Computed values

Task: estimate the hybrid DFT (HSE06) result for Fe4As4Te3Se (space group P1, no. 1).
Answer: theoretical band-gap energy 1.64 eV

Q: What does hybrid DFT (HSE06) give for the (110) facet of FeRh2In (space group Fm-3m, no. 225) (4.4 Å film)?
A: The theoretical band-gap energy is 0.00 eV.

Task: estimate the hybrid DFT (HSE06) result for cubic antiperovskite Sr3SnO.
Answer: theoretical band-gap energy 0.23 eV

Task: estimate the HISS result for the (11-20) facet of Sc4GaAlN2 (space group P-6m2, no. 187) (8.0 Å film).
Answer: theoretical band-gap energy 0.00 eV

Task: estimate the PBEsol+D3(BJ) result for Mg4La6BC (space group C2/m, no. 12).
Answer: theoretical band-gap energy 0.00 eV

Q: What does OFR2 give for Ta7NbPb (space group Imm2, no. 44)?
A: The theoretical band-gap energy is 0.00 eV.

Q: What does DFT (r2SCAN) give for the (11-20) facet of ScPo (space group P63/mmc, no. 194) (8.0 Å film) (remark: doubtful: the gap is so narrow that the bands may be crossed or inverted)?
A: The theoretical band-gap energy is 0.08 eV.

As measured, InS (orthorhombic, Pnnm) has a band gap of 2.07 eV (4.2 K).
Q: What does evGW0@PBEsol give for InS (space group R-3m, no. 166)?
A: The theoretical band-gap energy is 1.73 eV.

Task: estimate the HSEsol result for the (110) facet of RuPdGa2 (space group Fm-3m, no. 225) (4.3 Å film).
Answer: theoretical band-gap energy 0.00 eV

Q: What does HSEsol+SOC give for a 2D sheet of InGa2Te3 (space group Cm, no. 8) (1 layer)?
A: The theoretical band-gap energy is 1.97 eV.

Measurements on GeSe (Pnma) find a band gap of 1.16 eV (orthorhombic).
Q: What does GW (G₀W₀@HSE06) give for α-GeSe?
A: The theoretical band-gap energy is 1.34 eV.

Q: What does HISS give for the (110) surface of Sc4NbCo5 (space group P4/mmm) (8.7 Å film)?
A: The theoretical band-gap energy is 0.00 eV.